DFT results

formula, symmetry, system, functional, remark, total magnetic moment per cell [Bohr magnetons], maximum atom-resolved spin moment [Bohr magnetons]
GeSiO4, "I41md, No. 109", "substitutional bismuth impurity at the germanium site, 1 in every 6 substituted", PBEsol, doubtful, 0.374, 0.093